Calculated properties

* RbLiSnCl$_4$ in P2$_1$/m, #11: r2SCAN+rVV10 density of states effective mass for electrons 3.6 m₀, 300 K effective density of conduction-band states N$_C$ 1.7e+20 cm⁻³, E$_{CB2}$ − E$_{CB1}$ 0.10 eV, hole effective mass 2.9 m₀, density-of-states mass m$_d$* for holes 5.2 m₀, effective density of states for holes at T = 300 K 3e+20 cm⁻³